First-principles data

## ScICl (P1, no. 1)
LDA results
calculated band gap: 0.00 eV

## Al5Sn2 (C2/m)
PET-OMAD-S (machine-learned potential) results
bulk modulus: 55 GPa

## Sb₂STe₂ (Cm, no. 8)
HSE06@PBE results
calculated band gap: 0.78 eV

## ordered InP₀.₂₅Sb₀.₇₅ (I222, no. 23)
r²SCAN results
remark: doubtful: it includes the strain energy of another functional's geometry
formation energy: 0.03 eV per atom